- Na3LiWO5 (space group P-1, triclinic), (110) surface plane, 8.7 Å slab: GAM electron affinity χ 1.37 eV
- SrMg2Ag4, (100) surface slab, thickness: approx. 11 Å, indexing: ordered cell, substitution: Au for outermost Ag: hybrid DFT (HSE06) (remark: doubtful) mean density of states in a window of roughly ±0.2 eV centred on EF 0.384 states/eV per atom
- Cd5HgS4Se2 (space group P3m1, trigonal), V(S)⁰ (site 4 of 4), 36-atom supercell, referenced to the pure elements: DFT (PBEsol) defect formation enthalpy ΔHf 2.74 eV
- PdPtNi2Ge2 (space group P4mm, tetragonal), Ga(Ge) (next to 4 Ni, 1 Pd and 4 Pt), on 1 of 8 sublattice sites: SevenNet-l3i5 (machine-learned potential) substitution energy E_sub -0.17 eV
- V5Ru6Zn (space group Cmmm, orthorhombic), (010) surface plane, 6.3 Å slab: DFT (PBEsol) calculated bandgap energy 0.00 eV
- MnNi5 (space group Cmmm, orthorhombic), (010) surface plane, 15.7 Å slab: MEAM (force field) surface energy per unit area 1.91 J/m2
- Cs4TlBi3 (space group Pmm2, orthorhombic), V(Tl)⁰, supercell size: 32 atoms: BLYP mean density of states in a window of roughly ±0.4 eV centred on EF 0.513 states/eV per atom
- In5Al2NP6 (space group P1, triclinic), Ge(P) (site 3 of 6), on 1 of 12 sublattice sites: DFT (r2SCAN) length of lattice vector a 3.969 Å, cell length b 8.987 Å, lattice parameter c 9.881 Å, mean dopant–neighbour distance over the 4 closest atoms 2.509 Å, lattice volume change on a per-atom basis 1.159 %
- Al8Ge (space group I4/mmm), Zn substituting for Al (next to 11 Al and 1 Ge), 1 in 24: rMS-RPBEl (remark: doubtful: it includes the strain energy of another functional's geometry) substitution energy E_sub 0.01 eV
- Cs2PdH2 (space group Pnnm), Pt substituting for Pd, 1 in 6: DFT (PBEsol) length of lattice vector a 6.805 Å, cell length b 8.326 Å, lattice parameter c 5.426 Å, mean dopant–neighbour distance over the 2 closest atoms 1.660 Å, lattice volume change on a per-atom basis -0.337 %
- phi-AgIn2 (space group I4/mcm), Al substituting for In, 25% Al: SG4 mean density of states in a window of roughly ±0.4 eV centred on EF 0.372 states/eV per atom
- ZrSn2S2Se4 (space group Cm): rSCAN (remark: doubtful: it includes the strain energy of another functional's geometry) formation energy per atom -0.81 eV atom⁻¹